formula & space group & theory & remark & ΔHf [eV per atom] & measured \\
\hline
PdNiBa2O6 & R3 & DFT-PBEsol & - & -1.38 & - \\
BSeS & P-1 & DFT-r2SCAN & doubtful: it includes the strain energy of another functional's geometry & -0.28 & - \\
CaRu2BGe2 & P4/mmm & RPA@r2SCAN & - & -0.42 & - \\
Co4PdNi & Cm & MACE-MPA-0 (machine-learned potential) & - & 0.06 & - \\
Cr8TaZr3 & R3m & DFT-PBEsol & - & -0.06 & - \\
zirconium orthogermanate & R-3m & SevenNet-l3i5 (machine-learned potential) & - & -2.10 & - \\
Mn3V & Pm-3m & MACE-MPA-0 (machine-learned potential) & - & -0.03 & - \\
CuCo6Ti5 & Immm & DFT-r2SCAN & - & -0.25 & - \\
Ti2HfN & Cmc2_1 & DFT-PBEsol & - & -1.04 & - \\
ordered K0.4Li0.6Br & C2/m & WC & doubtful: it includes the strain energy of another functional's geometry & -1.85 & - \\
ZnSe & P63/mmc & rSCAN & doubtful: it includes the strain energy of another functional's geometry & -0.50 & ZnSe (α, F-43m): formation enthalpy -170.5 kJ/mol (298.15 K, third-law evaluation, transpiration vapour pressure) \\
AlB4N3P2 & Fmm2 & rev-vdW-DF2 & - & -0.38 & - \\